Calculated properties

We ran TASK on r²SCAN geometries on SiGe (F-43m) with Be replacing 3.12% of the Ge atoms (7.3×10²⁰ cm⁻³) (ordered alloy, periodic array of neutral dopants, at the undoped r2SCAN lattice, no spin-orbit coupling) (remark: not checked against measurements) and found that its free holes per dopant is 2.

When a manganese-vacancy complex (Mn_Ni–v_Ni) in fcc Ni (in the lowest form on its migration path) is calculated with RPBE, the local magnetic moment on the solute atom is 3.3 Bohr magnetons and the ΔM_tot (defective minus pristine cell) is 1.9 Bohr magnetons.

We ran r2SCAN on one impact of a neutral 25 eV Kr atom on Si0.5Ge0.5(100)-(2×1), with one Cl on each dimer atom (incident along the normal, aimed at a point 0.1 Å from the highest Si atom, on a line that passes 0.64 Å from Cl 1.9 Å above the top and 0.10 Å from Si at the top, slab at 0 K) (remark: not checked against measurements; one trajectory, not a mean) and found that its residual energy change ΔE (relaxed slab and departed species at rest minus unperturbed slab and free projectile) is 5.27 eV.

We ran BEEF-vdW on rev-vdW-DF2 geometries on an ordered monolayer of the carboxylic acid C11H5F17O2 (R-COOH → RCOO* + ½ H2, R = 1H,1H,2H,2H-perfluorodecyl) on adsorbate-free θ-phase TaN(0001) with Ta as the top layer (2.69 molecules per nm², 1 per cell) (remark: not checked against measurements; the uncoated surface has a lower, rebuilt form; a carboxylate has bent over, and binds through its carbon too) and found that its energy change per molecule on reaction of the gas with the uncoated surface (negative if energy is released) is -3.60 eV.

We ran HSE06 on r²SCAN+rVV10 geometries on antipolar orthorhombic (Pbca) ZrO2 with S on 6.25% of the anion sites (stress-free, Zr32O60S4 cell) (remark: not checked against measurements) and found that its highest occupied electronic level measured from that of the polar Pca2_1 structure, with energies lined up at the anions is -0.19 eV and its conduction-band offset relative to the polar Pca21 phase (anion-aligned) is -0.16 eV.

When Mo(HBr)NBr3 adsorbed on Mo/N-terminated β-Mo2N(001) is calculated with RPBE//rev-vdW-DF2 (remark: the same calculation in rev-vdW-DF2 missed its lab check; some starts fell apart, so it may be short-lived), the energy of formation from Mo(s), HBr(g), NH₃(g) and H₂(g) is -3.63 eV.

We ran rev-vdW-DF2 on the reaction SiHCl3* → SiHCl2* + Cl* on Si-terminated NbSi2(10-12) precovered with 13.7 Si per nm² (1.53 nm² cell) (remark: the layer has a lower arrangement that the search missed) and found that its length of the breaking Cl-Si bond in the transition state is 2.39 Å, its abs(ν_imag) at the TS, rigid slab is 168 cm-1, its q_ads(TS), net Bader charge is -0.29 e and its ZPVE correction to the forward barrier height is -0.04 eV.

We ran r²SCAN+rVV10 on a gain peak (mostly the symmetric C-H stretch of CH2 bonded to C and Zn) in the infrared difference spectrum (after less before, reacting groups only, field normal to the surface, 20 cm-1 line width) of the step O-H* + ZnEt2 → O-ZnEt* + C2H6 on amorphous InGaZnO4 with 6.9 OH per nm² (1.2 nm² cell) (remark: such values missed their lab check in r2SCAN+rVV10; one small patch, and a learned potential made the glass; noisy force constants; the product may have lower forms) and found that its vibrational frequency in the harmonic approximation is 3020 cm-1.

When the sublimation 1/2 Fe2(StBu)2(NO)4(s) → FeC4H9N2O2S(g) (molecular crystal, space group C2/m, 1 formula unit per primitive cell) is calculated with rev-vdW-DF2 (remark: this method missed its lab check on differences between like compounds; this functional's sublimation energies depend on the pseudopotentials), the static energy of sublimation ΔE_sub, phonons and molecular vibrations excluded is 224.1 kJ/mol and the ΔH_subl at T = 298 K is 217.7 kJ/mol.

We ran r²SCAN+rVV10//rev-vdW-DF2 on Hf(HBr)(NH₂)Br* formation from Hf(NH₃)Br₂* on Hf/N-terminated HfN(100) (remark: the same calculation in rev-vdW-DF2 missed its lab check; only an estimate, as no saddle converged) and found that its E_TS − E_IS, with the adsorbed reactant as initial state is 1.72 eV.

We ran DLPNO-CCSD(T)/CBS//B3LYP-D4 plus ωB97M-V/SMD solvation on the aqueous cleavage of the Si-O bond of SiF3-OSiH3 (a cluster model of SiO2) by HF2⁻ (1 further explicit water, etchant at 1 mol/L, associative path) (remark: this method missed its lab check; no saddle was found, so a constrained structure stands in for it; with so few waters the separated reactants lie too high, so the etchant seems too reactive) and found that its Gibbs free energy of the first transition state (Si-F bond formation and H transfer) relative to the separated reactants at 25 °C is 30.6 kJ/mol.

We ran r²SCAN molecular dynamics on the recoil ejection of NH4 from the surface of aminated monoclinic HfO2(001), with 3.8 bridging NH2 and 3.8 bridging OH per nm², then modified (added HCl: 5.7 per nm²) (kick along the outward normal to the group NH4 as a whole, which has no covalent bonds to the surface and whose N lies 0.54 Å below the highest atom, 1.06 nm² cell at 0 K, one trajectory after a recoil of 1.122 eV, the departing fragment being the kicked atoms with any ligands that hung on them, less any that have broken away) (remark: may be off, as the trajectory didn't conserve energy well) and found that its F_restore on the departing fragment, t = 14.8 fs is 0.42 eV/Å, its F_restore on the departing fragment, t = 31.3 fs is 0.48 eV/Å, its F_restore on the departing fragment, t = 50.8 fs is 0.52 eV/Å, its F_restore on the departing fragment, t = 74.8 fs is 0.37 eV/Å, its F_restore on the departing fragment, t = 104.8 fs is 0.18 eV/Å and its F_restore on the departing fragment, t = 136.3 fs is 0.55 eV/Å.

When an O atom (bonded to 2 Ga and 1 Zn; 2.52 Å from the defect) at an O vacancy (charge +2; the missing O was bonded to 2 In and 1 Zn; nearest metals In at 2.2 Å, In at 2.3 Å, Zn at 2.5 Å, Zn at 2.9 Å and Ga at 3.5 Å) in a-In–Ga–Zn–O with cation ratio In:Ga:Zn = 2:1:2 is calculated with LAK on r²SCAN geometries (remark: such values missed their lab check; a learned potential made the glass), the ¹⁷O QCC (C_Q) is 4.99 MHz.

We ran r2SCAN on an O atom (bonded to 1 Ga and 3 Zn; 2.83 Å from the defect) at an O vacancy holding two H (charge 0; as two H on metals; the missing O was bonded to 2 Ga and 1 Zn; nearest metals Ga at 1.8 Å, Zn at 2.0 Å, Ga at 2.8 Å, Zn at 3.2 Å and Zn at 3.3 Å) in a-GaZnO (Ga:Zn = 1:5) (remark: not checked against measurements; a learned potential made the glass; includes a lasting rearrangement of the glass; with the core hole its sign may differ) and found that its initial-state chemical shift of the O 1s binding energy from its mean in the defect-free film is 0.66 eV and its initial-state oxygen 1s core-electron binding energy minus that of the same atom without the defect is 0.06 eV.

We ran r2SCAN on an O atom (bonded to 1 Ga and 2 Zn; 2.86 Å from the defect) at an O vacancy (charge +2; the missing O was bonded to 1 Ga and 3 Zn; nearest metals Zn at 2.1 Å, Zn at 2.3 Å, Zn at 2.5 Å, Ga at 3.1 Å and Zn at 3.3 Å) in a-GaZnO (Ga:Zn = 1:2) (remark: such values missed their lab check; a learned potential made the glass; includes a lasting rearrangement of the glass) and found that its ¹⁷O QCC (C_Q) is 5.91 MHz and its asymmetry parameter η of the electric field gradient tensor is 0.11.

We ran LDA on a bilayer of GaSe-type GaInS2 (S-In-Ga-S from the bottom) on GaSe sliding from AbbA BccB to AbbA CaaC stacking (sites lettered from the bottom, anions in capitals, strained to a common lattice) (remark: not checked against measurements) and found that its lattice parameter a is 3.684 Å, its shift in the vacuum electrostatic potential step, Δ(V_above − V_below) is 32.9 mV, its half the magnitude of the change in 2D out-of-plane polarization on switching is 0.146 pC/m, its sliding barrier (out of AbbA CaaC stacking) is 15.99 meV per unit cell, its sliding barrier per area (out of AbbA CaaC stacking) is 1.360 meV/Å² and its sliding barrier (out of AbbA BccB stacking) is 13.57 meV per unit cell.

When RuO2 (P42/mnm) (rutile-type structure, in shear on (110) along [001], other stresses relaxed) is calculated with r2SCAN (remark: run without spin, though a magnetic state lies lower at the highest stress; past the first instability in r2SCAN), the lowest phonon frequency on a small supercell's q-grid at shear strain γ = 28% (zone-center acoustic modes omitted, negative for an unstable mode) is -6.29 THz.

We ran r²SCAN+rVV10//rev-vdW-DF2 on Ni(CH₂CHCH₂)₂ adsorbed on Ni-terminated δ-Ni₂Si(100) (axes b < a < c) precovered with 13.4 Si per nm² (1.05 nm² cell) (remark: the same calculation in rev-vdW-DF2 missed its lab check on clean surfaces; the surface itself rearranges) and found that its surface binding energy of the adsorbate, E_b (negative if bound) is -3.51 eV.

We ran harmonic transition-state theory on r²SCAN+rVV10//rev-vdW-DF2 on Al(C₂H₅)I* → Al(C₂H₅)* + I* on Al/Cu-terminated θ-CuAl₂(101) (remark: the same calculation in rev-vdW-DF2 missed its lab check on barriers) and found that its log10(k_f/s⁻¹) at 200 °C is 10.3, its log10(k_f/s⁻¹) at 300 °C is 10.6, its log10(k_f/s⁻¹) at 400 °C is 10.9 and its log10 of the reverse rate coefficient in s⁻¹ per surface site at 300 °C, for unit coverages of the reacting species is 8.1.

When N₂O* → NO* + N* on Rh(111) already carrying 3.0 × 10¹⁴ CH₂CHCH₂/cm² (1.01 nm² cell) is calculated with rev-vdW-DF2 (remark: not checked against measurements), the energy of reaction with all species adsorbed separately is -1.80 eV.

When the bond-breaking step (CH₃)₂NNH₂* → N(CH₃)₂* + NH₂* on Ru(0001) with a pre-adsorbed (Cp) layer of 1.9 nm⁻² (1.59 nm² cell) is calculated with r²SCAN+rVV10//rev-vdW-DF2 (remark: the same calculation in rev-vdW-DF2 missed its lab check on clean surfaces' barriers; the clean surface's cell may differ in width), the transition-state energy relative to that on the clean surface, both referenced to the gas phase is 0.59 eV.

We ran r²SCAN+rVV10 on the reaction Si-O + H2 → Si-H + H-O of one molecule with one Si-O bond in amorphous ZrSiO4 (at one 1.65 Å bond picked as typical, with the attacked Si bonded to 4 O, and the leaving O to 1 Si and 2 Zr at angles of 98° and 139° to the bond) (remark: barely checked against measurements; a learned potential made the glass; probably about 0.2 eV too low, to judge by coupled cluster on molecules; the search is unsure in glasses with a metal; includes the molecule's move from another atom, where it may react more easily; the attacked bond doesn't fully break) and found that its E_TS − E(lowest state of the molecule beside the bond) is 2.38 eV.

We ran r²SCAN+rVV10 on GaN(0001) carrying 0.75 F per outermost Ga atom, with 1.9 N/nm² each replaced by 3 F (1.05 nm² cell) (remark: the polar slab has an unscreened field) and found that its highest occupied energy level in the top half of the slab with respect to vacuum is -8.14 eV and its vacuum-referenced CBM projected on the upper half of the slab is -5.60 eV.

We ran r2SCAN on interstitial N transport along the Σ3 (112)[11̄0] symmetric tilt grain boundary of CsCl-prototype IrAl (remark: not checked against measurements) and found that its migration barrier in the easiest direction minus the bulk's, plus the segregation energy is -1.04 eV.

We ran PBEsol ΔSCF on r²SCAN+rVV10 geometries on a P atom (in ClOP; bonded to O and Cl, and to 2 O of the surface) of the adsorbed product of the step O-H* + O-POCl2* → (O)2POCl* + HCl (earlier: POCl3 binds at O-H and loses Cl as HCl) on SiO₂ (amorphous, 4.1 surface OH per nm²) (coverage 0.69 per nm²) (remark: not checked against measurements; one small patch, and a learned potential made the glass; the surface is metastable, as it has a lower form; the product may have lower forms) and found that its P 2p3/2 core-level shift relative to P bonded to O and 3 Cl in gas-phase POCl₃ is -0.35 eV.

We ran ωB97M-V/SMD//B3LYP-D4 on the Si–Br bond-breaking reaction of Si(SiH₃)₃–Br, a cluster model for Si following halogen-based etching, with OH⁻(aq) (6 further explicit waters, etchant at 1 mol/L, direct path with no adduct) (remark: this method missed its lab check) and found that its ΔE_elec of the reactant complex vs. separated reactants is -30.1 kJ/mol and its electronic energy of the product complex relative to the isolated reactants is -148.0 kJ/mol.

We ran rev-vdW-DF2 on an S/S-interfaced GaSe-type In₂SSe bilayer, atomic planes Se-In-In-S-S-In-In-Se from the bottom, sliding AbbA BccB to AbbA CaaC (sites lettered from the bottom, anions in capitals) (remark: not checked against measurements) and found that its lattice constant (fixed at the monolayer value) is 3.957 Å, its shift in the vacuum electrostatic potential step, Δ(V_above − V_below) is -58.7 mV, its half the magnitude of the change in 2D out-of-plane polarization on switching is 0.260 pC/m, its single-layer 2D elastic constant C11 is 55.1 N/m and its single-layer 2D elastic constant C12 is 15.1 N/m.

When interphase-boundary diffusion of Ti along coincidence-matched Ir(111)/O-terminated α-quartz SiO₂(0001) (matched at 13:4 surface cells, rotated by 13.9°, SiO2 strained by -0.4% and -0.4%) is calculated with PBEsol (remark: the same calculation in r2SCAN missed its lab check; an idealized interface), the activation enthalpy of diffusion in the [1̄01] direction, including any defect formation enthalpy is 1.96 eV, the activation enthalpy of diffusion in the [12̄1] direction, including any defect formation enthalpy is 1.96 eV, the activation energy in the easiest direction minus the bulk value is -2.84 eV and the effective boundary activation energy with segregation, Q_gb + E_seg, minus the bulk activation energy (lowest-Q direction) is -5.35 eV.

We ran r²SCAN + T-matrix and Boltzmann transport on an aluminum interstitial in cubic BP (charge +2, 1 unpaired electron, no free-carrier scattering, 1e20 defects/cm³) (remark: this method missed its lab check on dopants that give free carriers; leaves out scattering by the defect's spin or reorientation; the force constants are rough; sensitive to a small gap between the defect's levels) and found that its lattice thermal conductivity at 300 K with defect scattering from force-constant changes only (defect mass neglected) is 277 W m⁻¹ K⁻¹.

When cleavage of hydrogen from surface-bound CH₃CCH₂, with CH₂CCH₂ and H both staying adsorbed, on NiAl(100) terminated by aluminum is calculated with rev-vdW-DF2 (remark: this method missed its lab check), the E_TS − E_IS, with the adsorbed reactant as initial state is 0.96 eV.

When a sodium interstitial in bixbyite In₂O₃ (Ia3̄, cubic) (charge +1, no free-carrier scattering, 1e20 defects/cm³) is calculated with HSE06 (partly with r²SCAN force constants) + T-matrix and Boltzmann transport (remark: the same calculation in r2SCAN missed its lab check on dopants that give free carriers; the defect's scattering is probably a little low), the κ_L at 200 K is 19.0 W m⁻¹ K⁻¹, the κ_L at 400 K is 8.66 W m⁻¹ K⁻¹ and the κ_L at 600 K is 5.92 W m⁻¹ K⁻¹.

When O-vacancy defect near the interface between Si₄O₅N₂ and Si(001) (4.7 Å into the amorphous Si4O5N2 from interface 1, at a site bonded to 2 Si) is calculated with HISS (remark: one site in one model; shallow levels aren't counted; the defect moves or rebonds away from this site; its rebonding leaves an atom further out short of a bond), the equilibrium charge state at E_F = E_VBM of Si is 1 e and the q at E_F = E_CBM of Si is 0.00 e.